First-principles data

Within GGA-PBE, a 2D sheet of ordered SnS<sub>0.5</sub>Se<sub>0.5</sub> (uniaxial ε = +2.4% along the shortest lattice translation) (remark: without LO-TO splitting) is found to have a maximum zone-center phonon frequency (no LO-TO splitting) of 269 cm⁻¹.